DFT results

1. CuZn(110)–B-terminated AlB2(0001) interface: r2SCAN+rVV10 interfacial work of separation 2.80 J m-2, work of adhesion (capped at twice the metal surface energy) 2.80 J m-2, θc 43 deg, vertical distance across the interface 1.91 angstrom
2. ZrSiS/1L-InSe contact: r2SCAN+rVV10 unrelaxed interfacial cleavage energy 0.290 J m-2, out-of-plane spacing between the 2D layer and the electrode 3.094 angstrom, work function Φ of the contact 4.828 eV, vacuum level shift on adding the 2D layer -0.052 eV
3. junction between Hg0.3125Zn0.25Mg0.4375Se and Al0.8125Ga0.1875As0.25Sb0.75, (110) orientation, at the in-plane lattice constant of InP: HSE06+SOC VBO (first layer − the second layer) -1.498 eV, calculated bandgap of the first layer 1.700 eV, calculated bandgap of the second layer 1.046 eV
4. I-42d MgGeAs2(001) on I-42d MgSiAs2(001), fit 2: r2SCAN+rVV10 with dielectric-dependent hybrid r2SCAN band edges (remark: not checked against measurements) VBO (film − the substrate) 0.20 eV, CBO (film − the substrate) -0.09 eV